| Formula | Space group | System | Theory | Remark | Maximum zone-center phonon frequency (no LO-TO splitting) [cm⁻¹] |
|---|---|---|---|---|---|
| trichromium silicide | Fm-3m, cubic | -1.6% strain applied along the [001] axis | PBEsol | without LO-TO splitting | 392 |